DFT (r2SCAN) predicts that Ni3C (space group R-3c) (+2% uniaxial strain along [11-20], other dimensions held) has a DOS near EF (about ±0.2 eV) of 0.627 states/eV per atom, an energy difference ΔE with respect to the unstrained lattice of 3.406 meV atom⁻¹ and an applied uniaxial stress (σ > 0 for tension) of 5.577 GPa.